First-principles data

r2SCAN gives P_O in α-quartz silica (net magnetization 1 μB (q = +4), 0 μB (q = +3), metastable geometry for q = +3) (remark: it has rearranged away from the named sites; one charge is never the lowest (negative U); a lower electronic state was found; an unsure charge correction; such energies were too low in their lab check) a vertical emission energy if radiative (electron capture at charge +4) of 3.07 eV, a vertical photoionization energy (electron release from charge +3) of 5.30 eV, a vertical emission energy if radiative (hole capture at charge +3) of 1.31 eV and a vertical photoionization energy (hole release from charge +4) of 3.53 eV. HSE06 on r²SCAN geometries gives an O atom (bonded to 2 In, 1 Ga and 1 Zn at 1.88 to 2.21 Å) in amorphous InGaZnO4 generated with a cooling rate of 3 K/ps (defect-free quenched configuration #8) (remark: such values missed their lab check; a learned potential made the glass; the sign means little, as η is near 1) a quadrupole coupling C_Q of ¹⁷O of -1.85 MHz. a collision-limit estimate on CCSD(T)//PBE0-D3(BJ) predicts that the gas-phase reaction GaHCl2 → GaCl2 + H (remark: not checked against measurements) has a log10 of an upper bound on the high-pressure rate constant in s⁻¹ (200 °C) of -19.8, a log10 of an upper bound on the high-pressure rate constant in s⁻¹ (300 °C) of -13.4 and a log10 of an upper bound on the high-pressure rate constant in s⁻¹ (400 °C) of -9.0. PBEsol predicts that the solute Ag on the (110) surface of Mo (Im-3m) (unreconstructed, with the step along [1-11], on the vicinal (5 4 -1) surface with terraces 11.5 Å wide, one Ag per 8.1 Å of step, with Ag in place of a step-edge Mo atom) has a height above the unrelaxed step edge of 0.10 Å, an offset from the unrelaxed step edge towards the lower terrace of 0.01 Å and a shortest Ag-Mo distance of 2.79 Å. PBEsol on HSE06 geometries gives S_Si-V_Si in Si (silicon) (charge +1, spin 1/2, about Cs symmetry, nucleus: Si with 4 Si at 2.35 to 2.36 Å, 3.81 Å from the atom with the most spin) (remark: the isotropic part lacks core polarization) an isotropic ²⁹Si hyperfine coupling a of -18.7 MHz and an axial ²⁹Si hyperfine coupling b (A∥ = a + 2b) of -4.28 MHz. r2SCAN gives Co_Hf in monoclinic hafnium oxide (most stable geometry for each charge state) (remark: not checked against measurements) a transition level above valence band (-1/-2) of 1.79 eV, a pressure coefficient of the transition level's height above the valence band (-1/-2) of 27 meV/GPa and a pressure coefficient of the transition level's depth below the conduction band (-1/-2) of -21 meV/GPa. harmonic transition-state theory on r²SCAN+rVV10//rev-vdW-DF2 gives *RuO2 → *RuO + *O on Ru(0001) predosed with nitrogen to 5.9 atoms nm⁻² (supercell area of 1.02 nm²) (remark: the same calculation in rev-vdW-DF2 missed its lab check on clean surfaces' barriers) a log10 of the forward rate constant in s⁻¹ (200 °C) of 7.3, a log10 of the forward rate constant in s⁻¹ (300 °C) of 8.2, a log10 of the forward rate constant in s⁻¹ (400 °C) of 8.9 and a log10 of the backward rate constant in s⁻¹ (300 °C, per site at unit coverages) of 5.0. TASK on r²SCAN geometries gives 4H-SiC (space group P6₃mc) in which Sn replaces 6.25% of the Si atoms (3.0×10²¹ cm⁻³) (periodically repeated neutral dopants, h site coordinated by 4 C, r2SCAN lattice constants of the pristine host, site symmetry 3m, no SOC) (remark: not checked against measurements; another form is close in energy, and other methods may prefer it) a shift of the valence band edge on doping (aligned at the host's cores) of 0.146 eV, a spectral weight kept by the valence band edge of 74 %, a share of the valence band edge on Sn of 11 %, a shift of the conduction band edge on doping (aligned at the host's cores) of 0.082 eV, a spectral weight kept by the conduction band edge of 95 % and a share of the conduction band edge on Sn of 4.6 %.